First-principles data

Task: estimate the r2SCAN+rVV10 shifted to the HSE06 gap result for TlPmGeBr6 (P312).
Answer: refractive index in the long-wavelength limit 2.07, optical dielectric constant 4.29, RI at 589 nm 2.16, long-wavelength birefringence 0.033, birefringence Δn at 589 nm 0.043 and Abbe value 15

Task: estimate the r2SCAN shifted to the HSE06 gap result for monoclinic InTa(PO4)2(SO4) (Cc).
Answer: refractive index in the long-wavelength limit 1.66, optical dielectric constant 2.77, RI at 589 nm 1.69, long-wavelength birefringence 0.025, birefringence Δn at 589 nm 0.029 and Abbe value 39

Task: estimate the r2SCAN shifted to the HSE06 gap+SOC result for orthorhombic Sr3PtSb2 (Pnma).
Answer: refractive index in the long-wavelength limit 3.62, optical dielectric constant 13.1, RI at 589 nm 3.91, long-wavelength birefringence 0.543, birefringence Δn at 589 nm 0.188 and energy at which direct absorption first reaches 1 per micrometre 0.56 eV

Task: estimate the r2SCAN+U shifted to the HSE06 gap result for Mn3Ti5O16 (Cm).
Answer: refractive index in the long-wavelength limit 2.36, optical dielectric constant 5.58, RI at 589 nm 2.48, long-wavelength birefringence 0.141, birefringence Δn at 589 nm 0.158 and Abbe value 16

Task: estimate the r2SCAN shifted to the HSE06 gap result for cubic Sr2Ge (Fm-3m).
Answer: refractive index in the long-wavelength limit 3.17, optical dielectric constant 10.1, RI at 589 nm 3.82, energy at which direct absorption first reaches 1 per micrometre 0.77 eV, calculated absorption onset energy minus bandgap 0.01 eV and energy at which direct absorption first reaches 10 per micrometre 2.00 eV

Q: What does r2SCAN+rVV10 shifted to the HSE06 gap give for orthorhombic Rb3Cd2Cl4F3 (Imm2)?
A: The refractive index in the long-wavelength limit is 1.62, the optical dielectric constant is 2.64, the RI at 589 nm is 1.64, the long-wavelength birefringence is 0.058, the birefringence Δn at 589 nm is 0.063 and the Abbe value is 47.

Q: What does r2SCAN shifted to the HSE06 gap give for trigonal Rb2In2As2O7 (P-3m1)?
A: The refractive index in the long-wavelength limit is 1.68, the optical dielectric constant is 2.84, the RI at 589 nm is 1.72, the long-wavelength birefringence is 0.032, the birefringence Δn at 589 nm is 0.038 and the Abbe value is 27.

Q: What does r2SCAN+rVV10 shifted to the HSE06 gap give for InHfF5 (Immm)?
A: The refractive index in the long-wavelength limit is 1.71, the optical dielectric constant is 2.91, the RI at 589 nm is 1.74, the long-wavelength birefringence is 0.063, the birefringence Δn at 589 nm is 0.064 and the Abbe value is 29.

Task: estimate the r2SCAN+rVV10 shifted to the HSE06 gap result for triclinic C4H6N2O4S (P-1).
Answer: refractive index in the long-wavelength limit 1.71, optical dielectric constant 2.92, RI at 589 nm 1.74, long-wavelength birefringence 0.266, birefringence Δn at 589 nm 0.296 and Abbe value 29

Task: estimate the r2SCAN+rVV10 shifted to the HSE06 gap result for AuPCl4 (P21/c).
Answer: refractive index in the long-wavelength limit 2.02, optical dielectric constant 4.09, RI at 589 nm 2.12, long-wavelength birefringence 0.137, birefringence Δn at 589 nm 0.240 and Abbe value 11

Q: What does r2SCAN+rVV10 shifted to the HSE06 gap give for BiInSeS2 (P21/m)?
A: The refractive index in the long-wavelength limit is 3.14, the optical dielectric constant is 9.83, the RI at 589 nm is 3.75, the long-wavelength birefringence is 0.296, the birefringence Δn at 589 nm is 0.536 and the energy at which direct absorption first reaches 1 per micrometre is 2.15 eV.

Task: estimate the r2SCAN shifted to the HSE06 gap result for monoclinic Pr4CuO7 (C2/m).
Answer: refractive index in the long-wavelength limit 2.11, optical dielectric constant 4.46, RI at 589 nm 2.21, long-wavelength birefringence 0.368, birefringence Δn at 589 nm 0.537 and Abbe value 12

Q: What does r2SCAN shifted to the HSE06 gap give for TaVO5 (P21/c)?
A: The refractive index in the long-wavelength limit is 2.04, the optical dielectric constant is 4.17, the RI at 589 nm is 2.12, the long-wavelength birefringence is 0.018, the birefringence Δn at 589 nm is 0.018 and the Abbe value is 17.

Q: What does r2SCAN+U shifted to the HSE06 gap give for orthorhombic CsHgNiF6 (Imma)?
A: The refractive index in the long-wavelength limit is 1.65, the optical dielectric constant is 2.72, the RI at 589 nm is 1.68, the long-wavelength birefringence is 0.101, the birefringence Δn at 589 nm is 0.115 and the Abbe value is 28.

Task: estimate the r2SCAN shifted to the HSE06 gap result for monoclinic Cs3CuCd2F9 (C2/m).
Answer: refractive index in the long-wavelength limit 1.55, optical dielectric constant 2.40, RI at 589 nm 1.56, long-wavelength birefringence 0.011, birefringence Δn at 589 nm 0.012 and Abbe value 78

Task: estimate the r2SCAN+U+rVV10 shifted to the HSE06 gap result for alpha-FeC2O4·2H2O.
Answer: refractive index in the long-wavelength limit 1.65, optical dielectric constant 2.71, RI at 589 nm 1.67, long-wavelength birefringence 0.278, birefringence Δn at 589 nm 0.300 and Abbe value 39

Task: estimate the r2SCAN+rVV10 shifted to the HSE06 gap result for triclinic C6H5Cl3Se (P-1).
Answer: refractive index in the long-wavelength limit 2.06, optical dielectric constant 4.25, RI at 589 nm 2.17, long-wavelength birefringence 0.098, birefringence Δn at 589 nm 0.109 and Abbe value 12

Task: estimate the r2SCAN+rVV10 shifted to the HSE06 gap result for tetragonal CsLi2BaBr5 (P4/mmm).
Answer: refractive index in the long-wavelength limit 1.76, optical dielectric constant 3.09, RI at 589 nm 1.79, long-wavelength birefringence 0.011, birefringence Δn at 589 nm 0.012 and Abbe value 38

Task: estimate the r2SCAN+rVV10 shifted to the HSE06 gap result for triclinic RbAgOsCl6 (P1).
Answer: refractive index in the long-wavelength limit 2.04, optical dielectric constant 4.18, RI at 589 nm 2.05, long-wavelength birefringence 0.163, birefringence Δn at 589 nm 0.261 and energy at which direct absorption first reaches 1 per micrometre 1.48 eV

Task: estimate the r2SCAN shifted to the HSE06 gap result for tetragonal CsBa2Al2F11 (I4/mmm).
Answer: refractive index in the long-wavelength limit 1.45, optical dielectric constant 2.10, RI at 589 nm 1.46, long-wavelength birefringence 0.005, birefringence Δn at 589 nm 0.005 and Abbe value 110

Q: What does r2SCAN+rVV10 shifted to the HSE06 gap give for monoclinic NH4SbCl6 (C2/c)?
A: The refractive index in the long-wavelength limit is 1.84, the optical dielectric constant is 3.38, the RI at 589 nm is 1.89, the long-wavelength birefringence is 0.022, the birefringence Δn at 589 nm is 0.030 and the Abbe value is 20.

Q: What does r2SCAN+rVV10 shifted to the HSE06 gap give for monoclinic Ba3Ge2P4 (C2/c)?
A: The refractive index in the long-wavelength limit is 2.96, the optical dielectric constant is 8.74, the RI at 589 nm is 3.55, the long-wavelength birefringence is 0.138, the birefringence Δn at 589 nm is 0.293 and the energy at which direct absorption first reaches 1 per micrometre is 1.53 eV.

Task: estimate the r2SCAN+rVV10 shifted to the HSE06 gap result for monoclinic CsK2Na3Br6 (C2/m).
Answer: refractive index in the long-wavelength limit 1.66, optical dielectric constant 2.75, RI at 589 nm 1.69, long-wavelength birefringence 0.008, birefringence Δn at 589 nm 0.009 and Abbe value 37

Q: What does r2SCAN+rVV10 shifted to the HSE06 gap give for K4SmHo3Se8 (R-3m)?
A: The refractive index in the long-wavelength limit is 2.29, the optical dielectric constant is 5.23, the RI at 589 nm is 2.43, the long-wavelength birefringence is 0.127, the birefringence Δn at 589 nm is 0.177 and the energy at which direct absorption first reaches 1 per micrometre is 3.43 eV.

Task: estimate the r2SCAN+rVV10 shifted to the HSE06 gap result for rhombohedral SrThAs2 (R-3m).
Answer: refractive index in the long-wavelength limit 3.36, optical dielectric constant 11.3, RI at 589 nm 3.47, long-wavelength birefringence 0.258, birefringence Δn at 589 nm 0.504 and energy at which direct absorption first reaches 1 per micrometre 1.17 eV

Q: What does r2SCAN+rVV10 shifted to the HSE06 gap give for hexagonal Na3Sr3Sb2P (P-62m)?
A: The refractive index in the long-wavelength limit is 2.76, the optical dielectric constant is 7.62, the RI at 589 nm is 3.40, the long-wavelength birefringence is 0.006, the birefringence Δn at 589 nm is 0.027 and the energy at which direct absorption first reaches 1 per micrometre is 1.83 eV.

Task: estimate the r2SCAN shifted to the HSE06 gap result for hexagonal EuYSi4N7 (P63mc).
Answer: refractive index in the long-wavelength limit 2.11, optical dielectric constant 4.47, RI at 589 nm 2.17, long-wavelength birefringence 0.013, birefringence Δn at 589 nm 0.020 and Abbe value 22

Task: estimate the r2SCAN+rVV10 shifted to the HSE06 gap result for tetragonal CsCmTe4 (P4/nbm).
Answer: refractive index in the long-wavelength limit 3.02, optical dielectric constant 9.13, RI at 589 nm 3.76, long-wavelength birefringence 0.845, birefringence Δn at 589 nm 1.710 and energy at which direct absorption first reaches 1 per micrometre 1.66 eV

Task: estimate the r2SCAN shifted to the HSE06 gap result for rhombohedral YCu3Se3 (R-3).
Answer: refractive index in the long-wavelength limit 2.97, optical dielectric constant 8.83, RI at 589 nm 3.49, long-wavelength birefringence 0.140, birefringence Δn at 589 nm 0.307 and energy at which direct absorption first reaches 1 per micrometre 2.24 eV

Q: What does r2SCAN shifted to the HSE06 gap give for CaTa2O6 (Fm-3m)?
A: The refractive index in the long-wavelength limit is 2.09, the optical dielectric constant is 4.36, the RI at 589 nm is 2.15, the Abbe value is 23, the energy at which direct absorption first reaches 1 per micrometre is 4.36 eV and the calculated absorption onset energy minus bandgap is 0.76 eV.

Task: estimate the r2SCAN shifted to the HSE06 gap result for monoclinic BaReN3 (C2/c).
Answer: refractive index in the long-wavelength limit 2.43, optical dielectric constant 5.90, RI at 589 nm 2.62, long-wavelength birefringence 0.166, birefringence Δn at 589 nm 0.214 and Abbe value 8.0

Q: What does r2SCAN+rVV10 shifted to the HSE06 gap give for C8H14N4O6P2 (P-1)?
A: The refractive index in the long-wavelength limit is 1.72, the optical dielectric constant is 2.95, the RI at 589 nm is 1.75, the long-wavelength birefringence is 0.276, the birefringence Δn at 589 nm is 0.315 and the Abbe value is 26.